Q: What does AM05 give for Nb3MoN4 (Amm2)?
A: The density of states within about 0.4 eV of the Fermi level is 0.300 states/eV per atom.

Task: estimate the r²SCAN result for a neutral N vacancy (site 2 of 4) in HfTi2N3 (P-1) (24-atom cell).
Answer: mean outward shift of the defect site's first shell of neighbours 0.049 Å and largest shift of a host atom 0.068 Å